First-principles data

With PET-OMat-S (machine-learned potential), we obtain for V(Se)^0 (site 1 of 2) in Zn8S5Se2Te (P3m1, no. 156) (48-atom host supercell, chemical potentials taken from the elemental phases) a formation energy of 3.38 eV. With PBEsol, we obtain for HgCd4S4Se(010) surface (Imm2, no. 44) (8.3 Å thick) an electron affinity of 4.48 eV. Calculations on a neutral vanadium antisite on the S site in Na2SVO4F3 (P-1, no. 2) (periodic cell with 44 atoms) with r2SCAN+D3(BJ) yield a computed widest gap near the Fermi level of 1.182 eV and a computed gap between filled and empty levels of 0.000 eV. With MS1, we obtain for Pb2MgS3(11-20) surface (P-3m1, no. 164) (12.0 Å thick) (remark: doubtful: the cells may differ in a second way, such as a distortion that only some of them made, so their differences needn't come from the stated change) an ionization potential of 5.05 eV. Calculations on NbSr3LiO6 (R-3c, no. 167) with GW (G0W0@r2SCAN) yield a computed widest gap near the Fermi level of 5.186 eV and a computed gap between filled and empty levels of 5.186 eV. With r²SCAN, we obtain for Sr2RaF6(100) surface (I4/mmm, no. 139) (8.4 Å thick) an electron affinity of 0.63 eV. With rev-vdW-DF2, we obtain for V(Te)^0 in BiPdTe (P2_13, no. 198) (24-atom host supercell, chemical potentials taken from the elemental phases) a formation energy of 2.06 eV. With PBEsol, we obtain for FeGaGe (Fddd) a magnetic moment of 0.36 μB/atom. With HISS, we obtain for In2Pd4Ca(100) surface (I4/mcm, no. 140) (7.9 Å thick) a computed band gap of 0.00 eV. Calculations on BiBaSbB2O7 (R3, no. 146) with r²SCAN yield an electron effective mass of 0.63 m_e. Calculations on Ga substituting for Al (5-fold site) in Ca2Pt4Al3Si (P-4m2) (1 in 12) with r2SCAN+D3(BJ)-ATM yield a substitution energy of 0.28 eV. With HSE06, we obtain for Mo substituting for Ir in IrAl3 (P63/mmc) (25% Mo) a density of states within about 0.4 eV of the Fermi level of 0.199 states/eV per atom.